Computed values

Q: What does HSE06 on r2SCAN geometries give for an O atom (bonded to 2 In and 2 Ga; to 2 In and 1 Ga without the defect; 2.80 Å from the defect) at interstitial H (charge -1; as H on metal; nearest metals Zn at 1.8 Å, In at 1.9 Å, Zn at 2.7 Å, Ga at 2.7 Å and In at 2.8 Å) in low-density a-InGaZnO4 model with ρ = 5.24 g·cm⁻³ (remark: such values missed their lab check; a learned potential made the glass; usually not the lowest form at this charge; includes a lasting rearrangement of the glass)?
A: The quadrupole coupling C_Q of ¹⁷O is 5.02 MHz.

Task: estimate the a collision-limit estimate on r2SCAN-D4//PBE0-D3(BJ) result for the gas-phase reaction Ni(CO)3(CNMe) → Ni(CO)2(CNMe) + CO (CNMe: methyl isocyanide) (remark: not checked against measurements).
Answer: log10 of an upper bound on the high-pressure rate constant in s⁻¹ (200 °C) 3.3, log10 of an upper bound on the high-pressure rate constant in s⁻¹ (300 °C) 5.9 and log10 of an upper bound on the high-pressure rate constant in s⁻¹ (400 °C) 7.7

Task: estimate the r2SCAN+rVV10 result for MoCl5 adsorbed on a full inhibitor layer of CF3COOH (bound by CF3COOH + OH* → C2O2F3* + H2O; 3.4 per nm²), less one molecule per cell, on amorphous SiO2 surface with an OH density of 4.1 nm⁻² (cell footprint 1.45 nm²) (remark: one patch of a glass that a learned potential made; the slab has a lower form).
Answer: shortest distance from the molecule's Cl to an inhibitor's C 3.22 Å, height of the precursor's Mo above the undisturbed layer's top heavy atom -1.2 Å and net Bader charge of the adsorbed molecule 0.03 e

Task: estimate the r²SCAN result for an O atom (bonded to 3 In at 2.09 to 2.23 Å) in a-In–Ga–Zn–O with cation ratio In:Ga:Zn = 2:1:2 (quenched structure 1, no defects) (remark: such values missed their lab check; a learned potential made the glass).
Answer: quadrupole coupling C_Q of ¹⁷O 5.18 MHz and field-gradient asymmetry η 0.74

Task: estimate the optB88-vdW//rev-vdW-DF2 result for an adlayer of dmbd on Ru(10-11) (0.93 nm² cell, dmbd: 2,3-dimethylbutadiene) (remark: not checked against measurements).
Answer: mean adsorption energy per adsorbate (negative if bound) (1.1 per nm²) -2.61 eV, mean adsorption energy per adsorbate (negative if bound) (2.2 per nm²) -2.44 eV and mean adsorption energy per adsorbate (negative if bound) (3.2 per nm²) -1.84 eV

Task: estimate the ωB97M-V//ωB97X-D3(BJ) result for the gas-phase dissociation CH3OO⁻ → O2⁻ + CH3 (parent molecule: methylperoxyl radical) (remark: not checked against measurements).
Answer: dissociation energy at 0 K 1.99 eV

Q: What does PBEsol give for Pca2₁ HfO2 with 6.25% Si on the cation sites ((111) layer under equibiaxial strain of +2%, one Hf30Si2O64 special quasi-random cell, domain-wall-free switching with interchange of spacer and polar sublayers) (remark: the same calculation in r2SCAN+rVV10 missed its lab check; the polar phase is strongly distorted; another path to the same state is lower; real films switch at far lower fields)?
A: The intrinsic coercive field from the path's steepest slope (forward) is 7.3 MV/cm and the intrinsic coercive field from the path's steepest slope (backward) is 13.6 MV/cm.

Task: estimate the r2SCAN ΔSCF result for the O atom (of those within 4 Å) whose 1s level changes most at an O vacancy holding one H (charge +1) in a-In–Ga–Zn–O with cation ratio In:Ga:Zn = 3:2:1 (remark: not checked against measurements; a learned potential made the glass; some sites include a lasting rearrangement of the glass).
Answer: scatter (1σ) of the core-level O 1s binding-energy shift (over 6 sites) 0.65 eV

Q: What does RPBE on rescaled rev-vdW-DF2 geometries give for Ti in place of one Co atom in the top plane of the ferromagnetic Co(0001) surface (remark: the same calculation in rev-vdW-DF2 missed its lab check on pure metals)?
A: The substitution energy (Ti taken from solid Ti, Co returned to ferromagnetic solid Co) is -0.60 eV and the segregation energy (from the like site 4.0 Å deep, negative if this site is favored) is -0.09 eV.

Task: estimate the r2SCAN+rVV10 result for ZrCl4 adsorbate on 4H-SiC(0001) with a complete Si–OH termination layer (coverage 1.02 × 10¹⁴ cm⁻², molecular state) (remark: an idealized termination).
Answer: net Bader charge on the adsorbate 0.02 e and vacuum level shift on adsorption 0.10 eV

Task: estimate the r2SCAN-D4//ωB97X-D3(BJ) result for the dipolar dissociation (DD) channel e⁻ + CH3CF3 → F⁻ + [CH3CF2]⁺ + e⁻ (gas phase) (parent molecule: 1,1,1-trifluoroethane) (remark: not checked against measurements).
Answer: thermochemical threshold energy at 0 K 9.78 eV

Q: What does PBEsol + harmonic transition-state theory on rescaled r2SCAN geometries and vibrations give for oxygen diffusing interstitially in Au (space group Fm-3m, #225) (remark: the same calculation in r2SCAN missed its lab check on diffusivities; most of the impurity would be trapped at vacancies, so a measured diffusivity would be lower)?
A: The log10 of the diffusivity in m²/s (100 °C) is -13.9, the log10 of the diffusivity in m²/s (400 °C) is -10.5, the log10 of the diffusivity in m²/s (800 °C) is -8.9, the activation energy of diffusion (Arrhenius slope at 400 °C) is 0.56 eV and the log10 of the diffusion prefactor D0 in m²/s (400 °C) is -6.3.

Task: estimate the r²SCAN result for an H atom (of a hydroxyl; nearest O at 0.970 and 1.98 Å; its O has Zn at 1.96 Å (which has 3 O), In at 2.08 Å (6 O)) at an O vacancy holding two H (charge +2; as one H on metal and a hydroxyl; the missing O was bonded to 3 In and 1 Zn; nearest metals In at 2.0 Å, Zn at 2.1 Å, In at 2.3 Å, In at 2.7 Å and Ga at 3.1 Å) in a-In–Ga–Zn–O with cation ratio In:Ga:Zn = 4:2:3 (remark: such values missed their lab check, which had only other elements; a learned potential made the glass).
Answer: quadrupole coupling C_Q of ²H 0.279 MHz and field-gradient asymmetry η 0.08

Q: What does r2SCAN+rVV10 give for a free-standing (010) film of 6 cation layers cut from polar orthorhombic (Pca21) HfO2 (polar axis c, with 1 × (O replaced by 2 Cl) on each face per 26 Å² cell) (remark: not checked against measurements; the k-mesh can miss a band edge)?
A: The ionisation energy (mean of both faces) is 7.67 eV, the electron affinity (mean of both faces) is 4.11 eV and the calculated band gap (counting any surface states) is 3.6 eV.

Task: estimate the r²SCAN result for Zn on Pt's site at the top of the slip by 1/6[11-2] on (111) in Pt (space group Fm-3m, #225) (remark: not checked against measurements).
Answer: segregation energy (on the site nearest the fault plane, negative if bound) 0.031 eV, segregation energy (on the lowest site near the fault, negative if bound) -0.038 eV and change in the fault energy per 1% of sites (estimated for a dilute random solution) -3.3 mJ/m²

Task: estimate the LDA result for polar orthorhombic (Pca21) ZrO2 ((001) film at -3% biaxial strain) (remark: not checked against measurements).
Answer: lattice constant a 5.057 Å, lattice constant b 4.866 Å and lattice constant c 5.146 Å

Q: What does HSE06 at r2SCAN's lattice give for a defect pair of the gallium vacancy and nitrogen on the oxygen site in β-Ga2O3 (charge +3, at a 4-fold site of Ga and a 3-fold site of O, C1 but nearly Cs symmetry, local vibrational mode: the highest of 3) (remark: its lab check passed, but had no case like this; the defect's name may not fit its relaxed structure)?
A: The harmonic wavenumber is 1166 cm-1.

Task: estimate the transition-state theory on HSE06-D3(BJ)//r2SCAN+rVV10 result for the reaction O-[C4H12NSi]* + HfCl4 → O-HfCl3* + [C4H12NSi]Cl* at a full inhibitor layer of (dimethylamino)trimethylsilane (bound by SiMe3(NMe2) → SiC4H12N* + CH3*; 0.9 per nm²) on bare amorphous Al2O3 surface (in-plane cell area 1.11 nm², pressure of the gas 10 Pa) (remark: not checked against measurements; from a constrained structure, not a true saddle; one patch of a glass that a learned potential made; with estimated vibrations).
Answer: log10 of the rate constant of the reaction from the adsorbed state in s⁻¹ (250 °C) -11.6

Q: What does r2SCAN with HSE06 band edges give for potassium on the indium site in InAl7N8 (space group Cm, #8) (chemically ordered alloy, μ − μ_element = -1.32 eV for K and 0 eV for In) (remark: not converged with the cell's size; not checked against measurements)?
A: The formation energy with Fermi level at valence band top (charge -2) is 11.69 eV.

Task: estimate the r2SCAN+rVV10 result for (1,3-cyclohexadiene)(p-cymene)ruthenium adsorbed on AlN(0001) with 0.75 ML NH2 + 0.25 ML NH3 on the surface Al atoms (cell footprint 1.00 nm²) (remark: crowded by its periodic images; the polar slab has an unscreened field).
Answer: change in the cell's dipole moment on adsorption (positive if its positive end points outward) -0.01 e Å, zero-point correction to the adsorption energy 0.00 eV and harmonic entropy of adsorption (250 °C, 1 bar) -191 J/(mol K)

Q: What does r2SCAN+rVV10 give for a free-standing Hf0.5Zr0.5O2 slab (parent phase: polar orthorhombic Pca21, orientation: (001), cation layers: 6) (polar c axis, layer-by-layer Hf/Zr ordering, coverage of 4 H2O on each face with 1 H⁺ relocated from the positive to the negative face, both per 26 Å²) (remark: not checked against measurements)?
A: The mean bond length of O bound to 2 cations (at the polarization's positive face) is 2.01 Å, the mean Bader charge of O bound to 2 cations (at the polarization's positive face) is -1.29 e, the mean bond length of OH bound to 2 cations (at the polarization's positive face) is 2.18 Å, the mean Bader charge of OH bound to 2 cations (at the polarization's positive face) is -0.69 e and the mean Bader charge of H2O bound to no cations (at the polarization's positive face) is 0.00 e.

Task: estimate the r²SCAN result for an O atom (bonded to 3 Ga; 2.50 Å from the defect) at an O vacancy holding one H (charge +1; as H on metal; the missing O was bonded to 3 Ga; nearest metals Ga at 1.8 Å, Ga at 2.0 Å, Ga at 2.3 Å, Ga at 3.3 Å and Zn at 3.4 Å) in amorphous Ga-Zn mixed oxide with a molar Ga-to-Zn ratio of 2:1 (remark: not checked against measurements; a learned potential made the glass; without the cell's charged background, about 0.2 eV higher per unit of positive charge; with the core hole its sign may differ).
Answer: initial-state O 1s binding-energy shift (relative to its element's mean in the defect-free film) -0.14 eV and initial-state O 1s binding-energy shift (relative to the same atom without the defect) 0.39 eV

Q: What does PBE0-D3(BJ)//ωB97X-D3(BJ) give for the prereaction complex for gas-phase formation of Ga(CH3O)F2 and HF from GaF3 and CH3OH by protonolysis (S = 0) (remark: not checked against measurements)?
A: The enthalpy at 298 K relative to the separated reactants is -116.2 kJ/mol.

Q: What does ωB97M-V/SMD//B3LYP-D4 give for the first intermediate in the aqueous oxidation of the Si-Si bond of SiHF2-SiH3 (a cluster model of silicon) by HO2⁻ (3 further explicit waters, etchant at 1 mol/L, multistep oxidation; at this point: adduct)?
A: The Si-Si Wiberg bond order (bond to the leaving group) is 0.93, the intrinsic atomic orbital charge on the central Si is 1.31 e, the intrinsic atomic orbital charge on the leaving Si is 0.31 e and the Si-O Wiberg bond order (new bond) is 0.33.